DFT results

## the reaction Ru(acac)* → Ru* + acac* on Ru(10-15), acac: acetylacetonate
rev-vdW-DF2 results
TS Ru···O distance (bond cleavage): 2.85 Å
ν‡ (magnitude of the imaginary frequency, fixed slab): 67 1/cm
total net Bader charge of the adsorbed species in the TS geometry: -0.84 e
ZPE correction to Ea,fwd: -0.01 eV